Calculated properties

We ran r2SCAN+rVV10 on a free-standing HfO₂ slab (parent phase: polar orthorhombic Pca21, orientation: (010), cation layers: 6) (polar axis along c, 1 HCl adsorbed on each surface per 26 Å² cell) (remark: not checked against measurements; sensitive to the arrangement of H; the k-mesh can miss a band edge) and found that its ionisation energy (mean of both faces) is 8.18 eV, its electron affinity (mean of both faces) is 3.63 eV and its computed band gap (counting any surface states) is 4.55 eV.
We ran r2SCAN+rVV10 on a free-standing (112) film of 8 cation layers cut from tetragonal (P42/nmc) ZrO2 (indexed on a 3.6 × 3.6 × 5.2 Å cell, 1×2 cell, bare) (remark: the same calculation in HSE06 missed its lab check; it may have no barrier to the lower form; only metastable; the k-mesh can miss a band edge) and found that its ionisation energy (from the bulk band edge, face with the higher vacuum level) is 7.03 eV and its ionisation energy (from the bulk band edge, face with the lower vacuum level) is 6.71 eV.
When a freestanding (100)-oriented nonpolar Pbcn Hf₀.₅Zr₀.₅O₂ thin film with a thickness of 8 cation layers (orientation given in the axes of a 4.9 × 5.7 × 5.2 Å cell, Hf planes alternating with Zr planes, both faces clean) is calculated with r2SCAN+rVV10 (remark: not checked against measurements; the k-mesh can miss a band edge), the ionisation energy (mean of both faces) is 7.59 eV, the electron affinity (mean of both faces) is 3.02 eV and the computed band gap (counting any surface states) is 4.58 eV.